Simulation summary

r2SCAN meta-GGA gives interstitial Co in amorphous As2Se3 (charge +2, mean over cells' lowest sites) (remark: a learned potential made the glass; the guest binds to a flaw of the glass in some cells) a Bader partial charge of cobalt of 0.68 e and a net spin magnetization of 2 μ_B.